With HISS, we obtain for amorphous InGaZnO$_{4}$ (quenching rate = 3 K/ps) with one O atom replaced by Cl (at an O site originally bonded to Zn at 2.02 Å, In at 2.07 Å, Zn at 2.10 Å, In at 2.12 Å) (remark: a learned potential made the glass; not checked against measurements; one site in one model; includes a lasting rearrangement of the glass) a Fermi level, counted upwards from the conduction band minimum, at which the ion takes two electrons and parts into a neutral O vacancy and a distant ion (charge +1) of 0.14 eV.